Calculated properties

Within MACE-MPA-0 (machine-learned potential), Mg₂Y₃Sc (P4/mmm, tetragonal) is found to have a C44 of 40.19 GPa, a Poisson's ratio νH in the Hill approximation of 0.270, an isotropic aggregate VP of 4.514 km s⁻¹, a transverse acoustic velocity vT in polycrystalline form of 2.534 km s⁻¹ and a θD from the mean sound velocity of 276.2 K.
Ca₄GeS₅ (I4, tetragonal) was studied in PET-OMat-S (machine-learned potential), where its C44 equals 27.05 GPa, its Poisson's ratio νH in the Hill approximation equals 0.228, its isotropic aggregate VP equals 5.976 km s⁻¹, its transverse acoustic velocity vT in polycrystalline form equals 3.546 km s⁻¹ and its θD from the mean sound velocity equals 410.5 K.
Within PET-OMAD-S (machine-learned potential), Y₅GaSe₄ (I4/m, tetragonal) is found to have a C44 of 23.13 GPa, a frequency of the highest optical mode at Γ in the computed cell of 207.0 cm⁻¹, a Poisson's ratio νH in the Hill approximation of 0.281, an isotropic aggregate VP of 4.602 km s⁻¹, a transverse acoustic velocity vT in polycrystalline form of 2.538 km s⁻¹ and a θD from the mean sound velocity of 294.3 K.
Within PET-MAD-S 1.6 (machine-learned potential), K₂NaCdF₆ (I4/m, tetragonal) is found to have a C44 of 13.73 GPa, a Poisson's ratio νH in the Hill approximation of 0.319, an isotropic aggregate VP of 4.339 km s⁻¹, a transverse acoustic velocity vT in polycrystalline form of 2.239 km s⁻¹ and a θD from the mean sound velocity of 299.4 K.
Within PET-OMat-S (machine-learned potential), MnFe₆Pt₂Ni (P4mm, tetragonal) is found to have a C44 of 96.23 GPa and a Poisson's ratio νH in the Hill approximation of 0.330.
CuAg₃In₄Te₈ (R3m, rhombohedral) was studied in PET-MAD-S 1.6 (machine-learned potential), where its C44 equals 8.21 GPa, its frequency of the highest optical mode at Γ in the computed cell equals 191.3 cm⁻¹, its mixing energy relative to CuInTe₂ and AgInTe₂ in the R3m structure equals -1.297 meV per atom, its Poisson's ratio νH in the Hill approximation equals 0.361, its isotropic aggregate VP equals 3.036 km s⁻¹ and its transverse acoustic velocity vT in polycrystalline form equals 1.415 km s⁻¹.
Within MACE-MPA-0 (machine-learned potential), Ga2Al5P4Sb3 (R3m) is found to have a C44 of 28.36 GPa, a Poisson's ratio νH in the Hill approximation of 0.309 and a theoretical Vickers hardness (Hv, empirical model) of 4.635 GPa.
Within SevenNet-0 (machine-learned potential), Mg₄IrNiIn₂ (P6̄m2, hexagonal) is found to have a C44 of 29.05 GPa and a Poisson's ratio νH in the Hill approximation of 0.363.